Computed values

Crystal	Case	Method	Remark	Trap level E_t(+2/0) measured from E_V of the WSe2 monolayer [eV]	(+2/0) defect level below E_C of 1L WSe2 [eV]	Thermodynamic transition level ε(+2/0) relative to the valence band maximum of amorphous Al2O3 [eV]	Energy from the +2/0 transition level up to the amorphous Al2O3 CBM [eV]
an O vacancy near the interface of amorphous Al2O3 on monolayer WSe2	2.5 Å into the amorphous Al2O3 from interface 2, at a site bonded to 3 Al	HSE06+D3(BJ)	one site in one model; not converged with the cell's size; a lower structure may be missing; this method missed its lab check	0.46	1.29	2.71	2.73